First-principles data

1. HfZrO4 (Pc), C on O's site next to Sr on Hf's site, polar orthorhombic phase, Hf and Zr in alternate (001) planes, charge 0, at a 3-fold site of O, C1 symmetry: r2SCAN (remark: the structure may be metastable in r2SCAN) mean C–O distance (defect C to 2 O neighbours) 1.502 angstrom, total spin magnetic moment 0 μB